First-principles data

Ti(CH3) adsorbed on Al-terminated Al3Ti(110) precovered with 5.7 Al(CH3) per nm², 1.4 nm² cell | optB88-vdW//rev-vdW-DF2 (remark: the same calculation in rev-vdW-DF2 missed its lab check on clean surfaces; the layer has a lower arrangement that the search missed; the search may have missed a lower arrangement of the layer) | formation energy referenced to solid Ti and gas-phase CH<sub>4</sub> and H<sub>2</sub>: 0.13 eV | change in adsorption energy relative to the clean surface (positive = weaker binding): -0.57 eV
reaction HfCpCl* → Hf(Cp)* + Cl* on Si-terminated HfSi(210) (axes b < c < a) | harmonic transition-state theory on RPBE//rev-vdW-DF2 (remark: a lower minimum than the products' lies just after the saddle) | common logarithm of the rate constant of the back reaction in s⁻¹ per site, at 300 °C and unit coverages: 9.9
ordered Hf<sub>0.5</sub>Zr<sub>0.5</sub>O<sub>2</sub> [Pc], vacancy-Ta pair (V<sub>O</sub>–Ta<sub>Hf</sub>), polar orthorhombic phase, Hf and Zr in alternate (001) planes, charge -2, spin 1/2, on the O site with 1 Hf and 2 Zr at a mean 2.11 Å, about C1 symmetry, nucleus: Hf with 7 O at 2.05 to 2.27 Å, 3.45 Å from the atom with the most spin | PBEsol on HSE06 geometries (remark: hardly checked against measurements for such a metal; the isotropic part lacks core polarization) | A<sub>iso</sub>(¹⁷⁷Hf): 4.93 MHz | dipolar ¹⁷⁷Hf hyperfine coupling constant T (A∥ = a<sub>iso</sub> + 2T): 0.16 MHz
ZnO (P63mc) with Mn on 1.39% of the Zn sites (5.9×10²⁰ cm⁻³), periodic array of neutral dopants, at the undoped r2SCAN lattice, no spin-orbit coupling | TASK on r2SCAN geometries (remark: not checked against measurements) | majority-spin Mn d level centre in the valence band, measured from the valence-band maximum: -0.14 eV | bottom of the majority-spin Mn d level in the valence band (above the valence band edge): -0.22 eV | upper edge of the majority-spin Mn d band in the valence band, relative to the VBM: -0.11 eV | fractional occupation of the majority-channel Mn d level in the valence band: 100 % | share on Mn of the majority-spin Mn d level in the valence band: 36 %
film of HfO<sub>2</sub> on SiO<sub>2</sub>-covered Si(001), model's only Hf atom bonded to eight O in the amorphous HfO2 in a stack | PBEsol on HSE06 geometries (remark: atoms' shifts narrowly missed their lab check; one small model of the interface; the frozen core made Hf's shifts 21% too large in test molecules) | initial-state ΔE<sub>B</sub>(Hf 4f) relative to the mean E<sub>B</sub> inside amorphous HfO<sub>2</sub>: 0.33 eV
4H-silicon carbide, Ba substituting for Si, -2 charged defect on a quasi-cubic Si site of the 4H lattice | r2SCAN + T-matrix (remark: not checked against measurements; the defect's scattering is probably a little low; a charged defect's resonance can depend on the cell's size) | minimum resonant phonon-scattering frequency, sharp or broad, from the phase shifts δ(ω): 3.0 THz
gas-phase reaction AlH(CH<sub>3</sub>)<sub>2</sub> + HBr → AlH(CH<sub>3</sub>)Br + CH<sub>4</sub> | ωB97M-V//ωB97X-D3(BJ) | Eckart tunneling coefficient of the highest-lying transition state at 100 °C: 1.2 | Eckart tunneling coefficient of the highest-lying transition state at 200 °C: 1.1 | Eckart tunneling coefficient of the highest-lying transition state at 300 °C: 1.1 | Eckart tunneling coefficient of the highest-lying transition state at 400 °C: 1
P-on-Si substitution at the coincidence heterointerface of Pnma NiSi(010) and bilayer graphene (BLG), one solute atom per 1.13 nm², matched at 4:21 surface cells, rotated by 12.6°, graphene strained by 2.4% and 1% | r2SCAN+rVV10 (remark: not checked against measurements; an idealized interface, with no sites tried inside the graphene) | E<sub>seg</sub>^FS, substitutional solute from bulk NiSi to the NiSi fracture surface (negative = bound): -0.71 eV
CoSi2 [Fm-3m], cleavage through a sheet of O on Si sites in the (111) plane, fluorite-type structure, 2.05 O per nm² or 1 per 4 primitive cells of the plane, neutral cell, cut between atomic planes 1.53 Å apart, with Si outermost on both sides | RPBE on rescaled r2SCAN geometries (remark: not checked against measurements; may be of another magnetic state) | change in unrelaxed cleavage energy per O atom with respect to the pristine crystal: -1.44 eV | critical stress σ<sub>c</sub> for rigid cleavage, estimated at the r²SCAN peak-stress opening: 21.3 GPa | relative change in cohesive strength vs. the pure crystal (estimated at the r2SCAN peak-stress separation): -15.3 %
H interstitial in amorphous In-Ga-Zn-O (In:Ga:Zn = 3:1:2), model 6 (168 atoms/cell), Fermi level at E<sub>C</sub>, reservoir ½H<sub>2</sub> | HSE06 (remark: a learned potential made the glass; the activation energy is too high, to judge by measurements; corrected for the glass's own relaxation) | ΔE<sub>f</sub>(min) + ΔE<sub>m</sub>(long-range) for charge state +1: -0.04 eV
molybdenum monocarbide (MoC) [P-6m2], interstitial Ni (Ni<sub>i</sub>) diffusion | RPBE on r2SCAN geometries (remark: not checked against measurements) | barrier to migration parallel to the (001) plane: 2.44 eV | upper bound on the 3D migration barrier: 4.29 eV | highest saddle-point energy along the Ni diffusion path relative to bulk Ni: 7.44 eV
a-InGaZnO (In:Ga:Zn = 3:2:1), O atom (bonded to 2 In and 1 Ga; 3.98 Å from the defect) at interstitial H (charge -1; as a hydroxyl; nearest metals Ga at 2.4 Å, In at 2.5 Å, In at 2.8 Å, In at 3.0 Å and In at 3.6 Å) | HSE06 on r2SCAN geometries (remark: such values missed their lab check; a learned potential made the glass; it may ionize in a larger cell; metals trap two of the electrons, and in HSE06 such forms are almost never as stable as charge +1) | ¹⁷O NMR quadrupolar coupling parameter C_Q: 5.81 MHz
Ge(001)-(2×1) with no spectator adsorbates around the reaction site, reaction SbH* → Sb* + H* (decomposition of an adsorbed fragment; the group's H moves to a surface Ge atom that is two bonds from its site) bridging the two atoms of one dimer (Ge and Ge), 2.56 nm² surface cell | transition-state theory on RPBE//r2SCAN+rVV10 (remark: r2SCAN+rVV10 missed its lab check on barriers) | log10[k(300 °C)/s⁻¹]: 6.1 | log10[k(400 °C)/s⁻¹]: 7.1 | log10[k(500 °C)/s⁻¹]: 7.8
β-gallium(III) oxide [C2/m], Tc substituting for Ga, charge +1, spin 3/2, on the Ga site with 6 O at a mean 2.00 Å, about Cs symmetry, nucleus: Ga with 4 O at 1.82 to 1.89 Å, 3.45 Å from the atom with the most spin, mean of 2 alike | HSE06 (remark: the isotropic part lacks core polarization) | A<sub>iso</sub>(⁶⁹Ga): 9.51 MHz | dipolar hyperfine coupling T(⁶⁹Ga) (A∥ = A<sub>iso</sub> + 2T): 0.83 MHz
monoclinic hafnia [P2<sub>1</sub>/c], Cu-Al pair (Cu<sub>i</sub>–Al<sub>Hf</sub>), charge +1, spin 1/2, about C1 symmetry, nucleus: O with 1 Cu at 1.92 Å and 3 Hf at 2.12 to 2.18 Å, 1.92 Å from the atom with the most spin | r2SCAN on HSE06 geometries | e²qQ/h for ¹⁷O: -2.97 MHz | N↑ − N↓ in the atom's Voronoi cell: 0.086 electrons
Sc on the Zn site at the 180° domain boundary on the (21-30) plane in wurtzite ZnO, IDB*-type boundary kinked every 2½ cells, advancing by displacement of its kinks, defect in the +1 charge state, 89 Å² of wall per defect | LDA on r2SCAN+rVV10 geometries (remark: not checked against measurements) | activation energy for motion of an equal area of pristine domain wall: 0.524 eV
titanium disilicide (TiSi<sub>2</sub>) [Cmcm], interstitial O | RPBE (remark: not checked against measurements) | formation energy relative to the most stable O site in the extreme Ti-rich limit, where a native defect has zero formation energy: 1.10 eV | formation energy relative to the most stable O site in the extreme Si-rich limit, where a native defect has zero formation energy: 1.00 eV | formation energy relative to the most stable O site, at the midpoint of the chemical potential range: 0.55 eV
(2×1)-reconstructed Si<sub>0.5</sub>Ge<sub>0.5</sub>(100) surface with every dimer atom capped by a single Cl, one impact of a neutral 35 eV Ar atom, at normal incidence onto a 0 K slab, aimed 0.1 Å from the highest Si, flight line 0.64 Å from Cl (1.9 Å above the top) and 0.10 Å from Si (at the top), depth below the top host atom, heights above it negative | r2SCAN molecular dynamics (remark: the slab is thin for this impact; one trajectory, not a mean) | instantaneous depth of the bombarding particle 35 fs into the trajectory: -2.48 Å | instantaneous depth of the bombarding particle 45.8 fs into the trajectory: -2.19 Å | instantaneous depth of the bombarding particle 113.7 fs into the trajectory: -1.67 Å | instantaneous depth of the bombarding particle 233.3 fs into the trajectory: -3.00 Å | instantaneous depth of the bombarding particle 329.3 fs into the trajectory: -4.85 Å | instantaneous depth of the bombarding particle 395.3 fs into the trajectory: -6.69 Å
*N<sub>2</sub>O → *N<sub>2</sub> + *O on Ru(0001) predosed with chlorine to 5.9 atoms nm⁻², surface cell area 1.02 nm² | rev-vdW-DF2 (remark: the saddle is mainly another motion than the bond's breaking) | N-O bond length in the transition state (breaking bond): 1.24 Å | modulus of the imaginary harmonic frequency of the transition structure on a rigid slab: 149 cm^-1 | net Bader charge of the adsorbate at the transition state: -0.43 e | change in forward activation energy on including zero-point energy: -0.05 eV
α-cristobalite SiO2(101) with 4.9 single silanols per nm², reaction O-AlMe(OiPr)* + NH2 → O-AlMe(OCMe2)* + NH3 (hydrogen abstraction by a radical; following O-H* + AlMe2(OiPr) → O-AlMe(OiPr)* + CH4; the grafted Al is bonded to one O and one OH of the surface), 1.63 nm² cell | r2SCAN+rVV10 (remark: the saddle may be that of another motion; so low a frequency is only rough) | lower bound for the imaginary frequency ν‡ at the saddle point: 102 cm^-1
ordered ZnSe<sub>0.25</sub>S<sub>0.75</sub> [P-43m], Ta substituting for Zn, alloy with ordered site occupancies | G0W0 from r2SCAN + r2SCAN relaxation energies (remark: spin-orbit coupling matters here, and is left out; less sure for a partly filled d or f shell; an unsure finite-size correction; the host's gap may be too narrow; not converged with the cell's size; not checked against measurements) | (3+/2+) charge transition level above the VBM: 0.98 eV
amorphous InGaO_x (In/Ga = 3/1), O atom (bonded to 4 In; to 3 In without the defect; 3.30 Å from the defect) at an O vacancy (charge +2; the missing O was bonded to 2 In and 1 Ga; nearest metals Ga at 2.0 Å, In at 2.5 Å, In at 3.0 Å, In at 3.2 Å and Ga at 3.4 Å) | LAK on r2SCAN geometries (remark: such values missed their lab check; a learned potential made the glass; includes a lasting rearrangement of the glass) | ¹⁷O NMR quadrupolar coupling parameter C_Q: 2.94 MHz
carbon (C) [Fd-3m], H-C pair (H<sub>i</sub>–C<sub>i</sub>), charge 0, Cs symmetry, local vibrational mode: the highest of 7, mainly a stretch of C-H | PBEsol at r2SCAN's lattice | harmonic vibrational frequency: 3647 cm^-1
one substitutional Ta in the first layer of Co(0001) in its ferromagnetic state | BEEF-vdW on rescaled rev-vdW-DF2 geometries (remark: the same calculation in rev-vdW-DF2 missed its lab check on pure metals) | formation energy of substitutional Ta on the Co site, referenced to solid Ta and ferromagnetic solid Co: 0.25 eV | energy change on moving the impurity to this site from an equivalent site 4.0 Å below the surface: 0.10 eV
adsorbed W(CO)<sub>6</sub> on bare Ti(0001), molecularly adsorbed at 0.84 per nm² | r2SCAN+rVV10 (remark: may include a change of the slab's magnetic state; the slab's magnetism is unchecked; the slab's magnetism is probably much exaggerated) | adsorption-induced deformation energy of the surface: 1.34 eV | E<sub>def</sub>(adsorbate): 14.72 eV | adsorbate-slab interaction energy, excluding deformation energies: -27.45 eV | change in nonlocal dispersion energy on adsorption: -1.00 eV
bixbyite In2O3 [Ia-3], Ga on In's site next to interstitial O, in its lowest form at each charge | HSE06 (remark: not checked against measurements) | relaxation volume in charge state 0: -0.2 Å3 | min. slope of formation energy vs. (001) biaxial tensile strain across orientational variants of the defect, charge 0: -16 meV/% | maximum dE_f/dε over defect orientations for biaxial tensile strain in the (001) plane, charge state 0: 32 meV/% | minimum ∂E<sub>form</sub>/∂ε over orientations, uniaxial tension along [110] with lateral relaxation, charge state 0: -38 meV/% | highest slope of formation energy vs. tensile strain among defect orientations, uniaxial stress along [110], charge 0: 29 meV/%
zinc blende gallium(III) arsenide, O-As pair (O<sub>As</sub>–As<sub>Ga</sub>), charge -1, atom: As with 3 As at 2.50 to 3.03 Å, 1 Ga at 2.67 Å and 1 O at 2.75 Å, part of the defect | PBEsol ΔSCF on r2SCAN geometries (remark: such values missed their lab check; one k-point can split like atoms by about 0.3 eV; less sure, as charge may have moved towards the hole) | As 3d BE shift vs. pristine crystal: 0.11 eV
gas-phase ligand exchange ScCp2Cl + Al(CH3)3 → Sc(CH3)Cp2 + Al(CH3)2Cl | collision-limit rate theory on ωB97M-V//ωB97X-D3(BJ) (remark: not checked against measurements; no saddle was found, and the real rate may be far lower) | decadic logarithm of an upper limit on the reaction rate constant in cm³ per molecule per second at 100 °C in the high-pressure limit: -17.8 | decadic logarithm of an upper limit on the reaction rate constant in cm³ per molecule per second at 200 °C in the high-pressure limit: -15.9 | decadic logarithm of an upper limit on the reaction rate constant in cm³ per molecule per second at 300 °C in the high-pressure limit: -14.7 | decadic logarithm of an upper limit on the reaction rate constant in cm³ per molecule per second at 400 °C in the high-pressure limit: -13.8
amorphous GaZnO_x (Ga/Zn = 1/5), O atom (neighbours Ga at 1.85 Å (which has 3 O), Ga at 1.93 Å (5 O), Zn at 2.10 Å (4 O), Zn at 2.20 Å (4 O); 2.34 Å from the defect) at an O vacancy with one H 2.4 Å away (charge 0; as H on metal; the missing O was bonded to 1 Ga and 3 Zn; the metals nearest to the vacant site are Ga at 1.7 Å, Zn at 2.1 Å, Zn at 2.1 Å, Zn at 2.5 Å and Ga at 3.2 Å) | LAK on r2SCAN geometries (remark: a learned potential made the glass; this form is never the stable one in HSE06) | s-orbital spin population in the atom's PAW sphere: 0.007 electrons | spin-up minus spin-down p occupancy of the atom's PAW sphere: 0.069 electrons
substitutional Cl on the Sc sublattice at the Al<sub>3</sub>Sc(111)/N-terminated wurtzite AlN(000-1) coincidence interface, one solute per 1.16 nm² of interface, lattice-matched at 4:13 surface cells with a 13.9° twist, mismatch strain of 3.2% and 3.2% taken up by AlN | RPBE (remark: not checked against measurements; an idealized interface, with no sites tried inside the AlN; the solute relaxes over 1 Å off that site) | lowest segregation energy, referenced to a substitutional site in bulk Al<sub>3</sub>Sc (negative values favour segregation): -2.44 eV
interstitial H in amorphous In-Sn-Zn oxide (In:Sn:Zn = 1:1:1), mean over samples | r2SCAN + transition-state theory (remark: a learned potential made the glass; the activation energy is too high, to judge by measurements on In-Ga-Zn oxides) | log₁₀(D / cm² s⁻¹) at 100 °C for E<sub>F</sub> = E<sub>CBM</sub>, including trapping at q = -1: -18.6 | log₁₀(D / cm² s⁻¹) at 200 °C for E<sub>F</sub> = E<sub>CBM</sub>, including trapping at q = -1: -15.1 | log₁₀(D / cm² s⁻¹) at 300 °C for E<sub>F</sub> = E<sub>CBM</sub>, including trapping at q = -1: -12.8 | log₁₀(D / cm² s⁻¹) at 400 °C for E<sub>F</sub> = E<sub>CBM</sub>, including trapping at q = -1: -11.2
aqueous [Zr(C7H5O2)(OH)3(H2O)2], distorted octahedral, singlet, ligand bound by 1 carboxyl O; ligand, in any protonation state: benzoate | ωB97M-V/SMD//B3LYP-D4 with no outer waters | WBI of the Zr–O bond to the ligand's carboxyl group: 0.46 | minimum Zr–OH Wiberg bond order: 0.85 | max. WBI(Zr–OH): 0.90 | WBI_min(Zr–OH2): 0.26 | largest Zr–O(water) Wiberg bond index: 0.32